Simulation summary

According to HSE06, Ti4CrMoPt2 (P4/mmm) (remark: doubtful: a missing or small moment may come from starting with too little spin, or none) has an average DOS within approximately ±0.2 eV of the Fermi level of 0.451 states/eV per atom.

According to PBEsol+SOC, V2FeCu5 (P-4m2) (remark: doubtful: the average over energy may be far from the value at the Fermi level itself, and can even change the other way) has an average DOS within approximately ±0.2 eV of the Fermi level of 0.807 states/eV per atom.

At the N12 level, Sr2PdAl (R3m) shows an average DOS within approximately ±0.2 eV of the Fermi level of 0.810 states/eV per atom and a mean Fermi speed of 4.158 10⁵ m/s.

According to PBEsol, TmAgSe2 (P-421m) has an average DOS within approximately ±0.2 eV of the Fermi level of 2.035 states/eV per atom, a near-EF spin polarization of -78.77 % and a largest single-site spin moment (m_max) of 1.530 μ_B.

At the PBEsol level, TiCo2NiSi5 (P3m1) shows an average DOS within approximately ±0.2 eV of the Fermi level of 0.429 states/eV per atom.

At the PBEsol level, CrPt5 (Cmmm) shows an average DOS within approximately ±0.2 eV of the Fermi level of 1.340 states/eV per atom, a near-EF spin polarization of 39.98 % and a largest single-site spin moment (m_max) of 2.435 μ_B.

At the WC level, UCr2 (Fd-3m) shows an average DOS within approximately ±0.2 eV of the Fermi level of 1.618 states/eV per atom.

At the PBEsol level, Mn3Sn (Pm-3n) (on the lattice of V3Sn) (remark: doubtful: two programs disagree under PBEsol) shows an average DOS within approximately ±0.2 eV of the Fermi level of 1.948 states/eV per atom.

According to r2SCAN, AgZnBi (C2/m) (+2.4% biaxial strain in the (010) plane) has an average DOS within approximately ±0.2 eV of the Fermi level of 0.248 states/eV per atom, a strain energy of 5.562 meV/atom and an average in-plane normal stress (+ tensile, − compressive) of 1.535 GPa.

According to r2SCAN, TaW2Pb (Ama2) has an average DOS within approximately ±0.2 eV of the Fermi level of 0.460 states/eV per atom.

According to PBEsol, Ca2Ti2As2OCl2 (I4/mmm) (-1.5% biaxial strain in the (001) plane) has an average DOS within approximately ±0.2 eV of the Fermi level of 0.449 states/eV per atom, a largest single-site spin moment (m_max) of 0.000 μ_B, a strain energy of 5.947 meV/atom and an average in-plane normal stress (+ tensile, − compressive) of -3.475 GPa.

According to r2SCAN, TiC (P63/mmc) has an average DOS within approximately ±0.2 eV of the Fermi level of 0.238 states/eV per atom and a mean Fermi speed of 4.438 10⁵ m/s.

According to r2SCAN, NiAu3InBi (P3m1) has an average DOS within approximately ±0.2 eV of the Fermi level of 0.365 states/eV per atom.

According to LDA, Sr2CaAl7 (P-4m2) (remark: doubtful) has an average DOS within approximately ±0.2 eV of the Fermi level of 0.374 states/eV per atom.

According to PBEsol, Hf2NbSn (Cmcm) has an average DOS within approximately ±0.2 eV of the Fermi level of 0.792 states/eV per atom, a Voigt–Reuss–Hill shear modulus of 52.35 GPa, a Hill-averaged Young's modulus of 138.9 GPa, a Poisson's ratio (Hill) of 0.327, a longitudinal acoustic velocity (polycrystalline average) of 4.153 km s⁻¹ and a S-wave velocity of the polycrystalline material of 2.105 km s⁻¹.

At the LDA (VWN) level, Rb2HgF6 (Fm-3m) shows an average DOS within approximately ±0.2 eV of the Fermi level of 0.949 states/eV per atom.

At the r2SCAN level, Sc2CuO4 (I4/mmm) shows an average DOS within approximately ±0.2 eV of the Fermi level of 0.088 states/eV per atom, an elastic tensor component C11 of 397.7 GPa, an elastic tensor component C12 of 222.0 GPa, an elastic tensor component C13 of 39.53 GPa, an elastic tensor component C33 of 316.6 GPa and an elastic tensor component C44 of -4.45 GPa.

At the HSE06+D3(BJ) level, Pt3Se4Te2 (Cm) (at 6 GPa) shows an average DOS within approximately ±0.2 eV of the Fermi level of 0.196 states/eV per atom.

At the optB88-vdW level, LaYSbAs (R3m) shows an average DOS within approximately ±0.2 eV of the Fermi level of 0.143 states/eV per atom.

According to PBEsol, InVF6 (Fm-3m) (on the lattice of LuVF6) (remark: doubtful: the average over energy may be far from the value at the Fermi level itself, and can even change the other way) has an average DOS within approximately ±0.2 eV of the Fermi level of 1.013 states/eV per atom.

According to r2SCAN, V3PtB4 (Pmmm) (-3% biaxial strain in the (001) plane) has an average DOS within approximately ±0.2 eV of the Fermi level of 0.739 states/eV per atom, a strain energy of 19.28 meV/atom and an average in-plane normal stress (+ tensile, − compressive) of -10.06 GPa.

At the PBEsol+SOC level, TiSi (P213) (on the lattice of MnSi) shows an average DOS within approximately ±0.2 eV of the Fermi level of 0.735 states/eV per atom.

According to PBEsol, Y2Ni2Ga3 (C2/m) (+1.5% shear strain between [010] and [001]) has an average DOS within approximately ±0.2 eV of the Fermi level of 0.711 states/eV per atom, a strain energy of 0.895 meV/atom and a tangential stress of 1.139 GPa.

At the PBEsol+SOC level, MoMnFeZn (F-43m) shows an average DOS within approximately ±0.2 eV of the Fermi level of 0.941 states/eV per atom, a largest single-site spin moment (m_max) of 0.725 μ_B and a maximum absolute m_orb over all atomic sites of 0.023 μ_B.